First-principles data

## nickel platinum iridium oxide (NiPtIrO6) [P-31c, trigonal]
HSE06 results
calculated direct band gap: 0.55 eV

## K3(SeO4)F [I4/mcm]
HSE06 results
calculated direct band gap: 6.33 eV
calculated band gap including spin-orbit coupling: 6.22 eV